Computed values

| formula | space group | theory | distance to the next valence band [eV] |
|---|---|---|---|
| orthorhombic SrCu2SiS4 | I222 | r2SCAN meta-GGA | 1.37 |
| monoclinic K3CdB5O10 | P21/c | r2SCAN meta-GGA | 0.00 |
| orthorhombic thallium iridium fluoride (Tl3IrF6) | Immm | r2SCAN meta-GGA | 0.02 |
| C6H6BBrO2 | P-1 | r²SCAN+rVV10 | 0.04 |
| C12H10Br2N2Zn | P-1 | r²SCAN+rVV10 | 0.01 |
| cubic radium zirconium oxide (RaZrO3) | Pm-3m | r2SCAN meta-GGA | 0.00 |
| monoclinic Sr3Ge2P4 | P21/c | r²SCAN+rVV10 | 0.12 |
| cubic Sc2GeSe4 | Fd-3m | r²SCAN+rVV10 | 0.00 |
| orthorhombic yttrium magnesium sulfide (Y2MgS4) | Cmc21 | r2SCAN meta-GGA | 0.18 |
| Rb2LiRhBr6 | P-3m1 | r²SCAN+rVV10 | 0.00 |
| orthorhombic potassium sodium titanium sulfide (KNaTiS3) | Cmcm | r²SCAN+rVV10 | 0.09 |
| orthorhombic yttrium palladium telluride (Y2PdTe3) | Pnma | r²SCAN+rVV10 | 0.00 |
| Ca(O2)Br | C2/m | r2SCAN meta-GGA | 1.16 |
| hexagonal rubidium potassium telluride (RbKTe2) | P-62m | r²SCAN+rVV10 | 0.00 |
| orthorhombic cesium mercury palladium fluoride (CsHgPdF5) | Imma | r2SCAN meta-GGA | 0.62 |
| monoclinic C12H19N3O3 | P21 | r²SCAN+rVV10 | 0.00 |
| orthorhombic LiLa2HO3 | Immm | r2SCAN meta-GGA | 1.12 |
| triclinic C36H34O4 | P-1 | r²SCAN+rVV10 | 0.55 |
| MgTi4(PO4)6 | R-3 | r2SCAN meta-GGA | 0.13 |
| cubic lithium zinc bromide (Li6ZnBr8) | Fm-3m | r2SCAN meta-GGA | 0.00 |
| tetragonal silver zinc fluoride (AgZnF3) | P4/mbm | r2SCAN meta-GGA | 0.00 |
| MgZnSe2 | Pmn21 | r²SCAN+rVV10 | 0.01 |
| Rb3NaTiO4 | P21/c | r2SCAN meta-GGA | 0.00 |
| monoclinic Na2In2TeS6 | C2/m | r2SCAN meta-GGA | 0.56 |